First-principles data

cubic calcia (CaO) (Fm3̄m), under uniaxial tension along [111], all other stress components relaxed
functional: r²SCAN
transverse strain ε_[11̄0] under an applied tensile strain of 15%: -1.8 %
transverse strain ε_[11̄0] under an applied tensile strain of 17.5%: -1.9 %